Calculated properties

Li3Co2VO6 in #12 (uniaxial [010] strain of -2%) was studied in DFT-PBEsol, where its net magnetic moment μ equals 0.17 μB/atom.